Computed values

* corundum (Al₂O₃), germanium substituting for aluminum complexed with germanium substituting for aluminum, charge -1, spin 1/2, about C1 symmetry, nucleus: O with 3 Al at 1.83 to 1.94 Å and 1 Ge at 2.05 Å, 2.05 Å from the atom with the most spin: DD-PBE0 on HSE06 geometries (remark: this charge is never the stable one) ¹⁷O Fermi contact term -135 MHz, A_dip(¹⁷O) (A∥ = A_iso + 2A_dip) -20.8 MHz, electric quadrupole interaction constant eQV_zz/h of O-17 2.41 MHz, N↑ − N↓ in the atom's Voronoi cell 0.126 electrons
* polar orthorhombic HfO₂ (#29), strontium substituting for hafnium complexed with tantalum substituting for hafnium, charge -2, spin 1/2, about C1 symmetry, nucleus: O with 3 Hf at 2.12 to 2.28 Å and 1 Ta at 2.15 Å, 2.15 Å from the atom with the most spin: DD-PBE0 on HSE06 geometries (remark: the electron may be partly the host's own) ¹⁷O Fermi contact term 1.43 MHz, A_dip(¹⁷O) (A∥ = A_iso + 2A_dip) -3.37 MHz, electric quadrupole interaction constant eQV_zz/h of O-17 -1.10 MHz, N↑ − N↓ in the atom's Voronoi cell 0.039 electrons